{"formula": "InGaZnO₄ in the amorphous phase", "case": "O atom (bonded to 2 In, 1 Ga and 1 Zn; 3.96 Å from the defect) at interstitial H (charge +1; as a hydroxyl; nearest metals Ga at 2.4 Å, In at 2.5 Å, In at 2.7 Å, In at 2.9 Å and In at 3.0 Å)", "xc": "r2SCAN meta-GGA", "remark": "such values missed their lab check; a learned potential made the glass", "C_Q (e²qQ/h) of ¹⁷O [MHz]": 1.82, "quadrupole asymmetry parameter η": 0.69}